First-principles data

Within HSEsol, silica (space group Cmc2$_{1}$) is found to have a calculated largest spacing between adjacent energy levels near the Fermi level of 7.377 eV and a calculated HOMO-LUMO gap of 7.377 eV. In experiments on SiO2 (quartz, P3121), the band gap is 9.3 eV (single crystal, 298 K, indirect).
Within r²SCANh, a H-for-O substitution (HO) (site 1 of 8) in Al$_{10}$MgO$_{16}$ (space group R3m) (1 of 16 replaced) is found to have a calculated largest spacing between adjacent energy levels near the Fermi level of 3.396 eV, a calculated HOMO-LUMO gap of 1.718 eV, a net μ$_{spin}$ per cell of 1 μ_B and a largest single-site spin moment (m$_{max}$) of 0.261 μ_B.